Crystal, Symmetry, Case, Method, Remark, Result
Ta3W2Fe, P4/mmm, "neutral W vacancy, 24-atom cell, from the pure elements", MACE-MPA-0 (machine-learned potential), -, formation enthalpy 2.79 eV
ordered Hf1.5Ti0.5Pd, "P4mm, #99", "(110) surface, film 4.6 angstroms in thickness", DFT (r2SCAN), -, computed band gap Eg 0.00 eV
ScFrSe2, "P6_3/mmc, #194", "radium dopant on a francium site, 1/8 substitution", hybrid DFT (HSE06), doubtful, maximum atom-resolved spin moment 0.027 μB
AlRuZr, "P-62m, #189", "(10-10) surface, film 21.0 angstroms in thickness", DFT (PBEsol), -, DOS within ~0.2 eV of EF 0.696 states/eV per atom
Cd4LaLi, Pmma, -, vdW-DF2, doubtful: it includes the strain energy of another functional's geometry, ΔEf -0.25 eV per atom
V4C3Si, P63/mmc, "Ta substituting for V (6-fold site), 12.5% Ta", DFT (PBEsol), -, DOS within ~0.4 eV of EF 0.599 states/eV per atom
In2GaTeSe2, -, "neutral In vacancy (site 1 of 4) in a sheet, 36-atom cell", hybrid DFT (HSE06), -, computed largest spacing between adjacent energy levels near the Fermi level 1.530 eV; total magnetization of the cell 1 μB; maximum atom-resolved spin moment 0.320 μB
MnCrSe4, -, "neutral selenium-site vacancy (next to 2 Cr and 1 Mn) in a sheet, 36-site supercell", DFT (r2SCAN), -, DOS within ~0.4 eV of EF 0.328 states/eV per atom; degree of spin polarisation around EF 67.60 %; total magnetization of the cell 32.51 μB; maximum atom-resolved spin moment 3.487 μB
Co2AlSi2, P-3m1, "Mo substituting for Co, 8.33% Mo", PBEsol+DMFT, -, largest screened d-shell local moment in the paramagnetic phase 0.163 μB; largest equal-time local magnetic moment of any d shell 1.689 μB
Al2Au7Mg, "Fmmm, #69", "lithium dopant on a gold site (11-fold site), 1/21 substitution", hybrid DFT (HSE06), -, DOS within ~0.4 eV of EF 0.251 states/eV per atom
BaWO4, P21/m, "N substituting for O (site 2 of 3), 1 in 16", DD-r2SCANH, doubtful, computed largest spacing between adjacent energy levels near the Fermi level 2.484 eV
PdRuV6, "Pm-3, #200", "neutral palladium-on-ruthenium antisite, 32-atom simulation cell, with respect to the elemental phases", BEEF-vdW, doubtful: it includes the strain energy of another functional's geometry, formation enthalpy 0.64 eV
AlLu2LaO6, "Pmn2_1, #31", "(110) surface, film 9.3 angstroms in thickness", DFT (r2SCAN), -, valence band maximum below the vacuum level 4.31 eV
Nb2CN, P3m1, "(11-20) surface, 6.2 Å film", HISS, -, DOS within ~0.2 eV of EF 0.344 states/eV per atom
TaZr2TiSe8, "C2/m, #12", "arsenic dopant on a selenium site (site 1 of 4), 1/16 substitution", r2SCAN+D3(BJ), -, cell length a 25.26 Å; lattice constant b 3.660 Å; c-axis length 6.333 Å; mean dopant–neighbour distance over the 3 closest atoms 2.568 Å; relative change in volume per atom -0.252 %
RhRu, "P-3m1, #164", "platinum dopant on a rhodium site (next to 12 Rh), 25% Pt doping", DFT (PBEsol), -, DOS within ~0.4 eV of EF 1.181 states/eV per atom
ZnCrSF5, "P1, #1", -, DFT (PBEsol), -, computed highest occupied to lowest unoccupied eigenvalue gap 0.487 eV
Zn2RhIr2Y3Mg, "Amm2, #38", "neutral zinc-on-rhodium antisite, 36-site supercell", DFT (PBEsol), -, DOS within ~0.4 eV of EF 0.543 states/eV per atom
TiSe2, C2/m, "Ta substituting for Ti, 1 in 12", r2SCAN+D3(BJ)-ATM, -, DOS within ~0.4 eV of EF 0.343 states/eV per atom
A15 V3Pt, Pm-3n, "Al substituting for Pt, 12.5% Al", DFT (PBEsol), -, DOS within ~0.4 eV of EF 1.122 states/eV per atom
cobaltous sulfate (CoSO4), "Pnma, #62", "neutral oxygen-site vacancy (1-fold site), 48-atom simulation cell, with respect to the elemental phases", DFT (PBEsol), not the ground state, formation enthalpy 2.80 eV
PtTeSe4, "C2/m, #12", -, rVV10, -, ΔEf -0.12 eV per atom
Ga2PtIrLa, "Cmme, #67", "gold dopant on a platinum site, 1/6 substitution", DFT (PBEsol), -, cell length a 6.096 Å; lattice constant b 6.099 Å; c-axis length 10.16 Å; mean dopant–neighbour distance over the 5 closest atoms 2.585 Å; relative change in volume per atom 0.538 %
Zr4N, "Cmce, #64", -, DFT (r2SCAN), -, mean atomic volume 19.5 Å³ per atom